First-principles data

Crystal & Space group & Theory & Calculated bandgap energy [eV] & measured \\
\hline
ordered GaSb$_{0.25}$As$_{0.75}$ & #17 & HSE06 & 1.02 & GaSb0.25As0.75 (alloy, F-43m): band gap 1.08 eV (film, 300 K, photoemission) \\
Cd4SF6 & Fd-3m & r2SCAN & 2.99 & - \\
ZrGa$_2$ & #74 & r2SCAN & 0.00 & - \\
Zr$_2$CuSbP$_2$ & #160 & r2SCAN & 0.00 & - \\